1. PF3 on Ni/Si-terminated NiSi(111): detailed balance with unit sticking on r2SCAN+rVV10//rev-vdW-DF2 (remark: the same calculation in rev-vdW-DF2 missed its lab check on binding energies) log10(k_des/s⁻¹) at 200 °C 5.2, log10(k_des/s⁻¹) at 300 °C 7.1, log10(k_des/s⁻¹) at 400 °C 8.4
2. hexagonal indium nitride in P63mc, interstitial Cu at the inversion domain boundary of the type IDB* on (10-10), charge +1: PBEsol on r2SCAN geometries (remark: not checked against measurements) segregation energy at the lowest-energy site in the fault (negative = bound) -0.666 eV
3. polar orthorhombic (Pca21) ZrO2 with Al on 6.25% of the cation sites and compensating vacancies on 1.56% of the O sites, clamped to the polar phase's (001) plane at 0% biaxial strain, in its own lowest orientation, one quasi-random Zr30Al2O63 cell: GGA-PBEsol (remark: not checked against measurements) energy referenced to the polar Pca21 film 0.0 meV per formula unit
4. polar orthorhombic (Pca21) ZrO2 with Ce on 18.8% of the cation sites, stress-free, one quasi-random Zr26Ce6O64 cell, lowest unconstrained path found for polarization reversal in 32 formula units: HSE06 on r2SCAN+rVV10 geometries (remark: not checked against measurements) switching barrier Eb 9.2 meV per formula unit
5. α-quartz silica in P3221, Mg_{Si}, in its lowest form at each charge: HSE06 hybrid DFT (remark: the supercell may bias an open shell's anisotropy; not checked against measurements) lowest principal value of the elastic dipole tensor for q = -1, EF = E_VBM (positive = expansive) 0.3 eV, middle of the three eigenvalues of the elastic dipole P, charge state q = -1, Fermi level pinned at the VBM, P > 0 for expansion 1.6 eV, maximum eigenvalue of the elastic dipole tensor Pij for q = -1 and EF = E_VBM (positive = expansive) 7.2 eV
6. the fcc Ir(111) / 3.5 C atoms per nm² / fcc Ir(111) junction, listed from the bottom up, close-packed rows parallel, the two leads aligned: LAK + Landauer transport (remark: the same calculation in r2SCAN missed its lab check on sharp joins of pure metals; an idealized interface) areal resistance 0.169 fΩ m², average probability of electron reflection 23.9 %, area-normalised Landauer conductance, G/A 1.416 ×10¹⁵ S/m²
7. amorphous Ga2O3, O atom (bonded to 3 Ga at 1.86 to 1.91 Å), defect-free, quenched sample 1: HSE06 on r2SCAN geometries (remark: such values missed their lab check; a learned potential made the glass) ¹⁷O C_Q 4.58 MHz
8. fourth transition state in the aqueous cleavage of the Si-O bond of Si(OH)F2-OSiH3 (a cluster model of SiO2) by HO2⁻ (keeping its O-O bond), 3 further explicit waters, etchant at 1 mol/L, associative path; at this point: Si-O breaks: B3LYP-D4/C-PCM r(Si–O_leaving) 2.258 Å, imaginary-mode frequency νi (magnitude) 91 cm⁻¹
9. t-phase HfO2 (P42/nmc) with 12.5% La (cation-site basis) and 3.12% compensating O vacancies (O-site basis), clamped to the polar phase's (111) plane at 0% biaxial strain, in its own lowest orientation, one quasi-random Hf28La4O62 cell: r2SCAN+rVV10 (remark: the tetragonal cell is distorted, and is tetragonal only on average; nearer to cubic than to tetragonal) average AIM (Bader) charge of La 2.15 e, average AIM (Bader) charge of Hf 2.73 e, average AIM (Bader) charge of O -1.37 e
10. reaction Al(EtCp)(CH3)2* → Al(CH3)2* + (EtCp)* on Al-terminated RuAl(100): harmonic transition-state theory on rev-vdW-DF2 (remark: this method missed its lab check on barriers) log10 of the forward rate coefficient in s⁻¹ at 200 °C 7.7, log10 of the forward rate coefficient in s⁻¹ at 300 °C 8.5, log10 of the forward rate coefficient in s⁻¹ at 400 °C 9.0, 300 °C reverse rate constant per site at unit coverages, log10(k/s⁻¹) 9.0, log10 of the probability of reaction per surface impingement from the gas at 300 °C 0.0
11. gaseous ZnBr2⁻, doublet, anion of: zinc dibromide: ωB97X-D3(BJ) Hirshfeld atomic charge of Zn 0.02 e, Hirshfeld charge q(Br) per atom -0.51 e, integrated spin density on the Zn atom (Hirshfeld partitioning) 0.77, Hirshfeld spin population per Br atom 0.12
12. clean Rh(111), N atom (bonded to 2 C, and to Rh of the surface) of intact adsorbed pyridine, coverage 1.01 per nm²: PBEsol ΔSCF on r2SCAN+rVV10 geometries (remark: not checked against measurements) core-level N 1s binding-energy shift (relative to N bonded to 2 C in gaseous pyridine, after adding the adsorbate-free surface's work function) -1.49 eV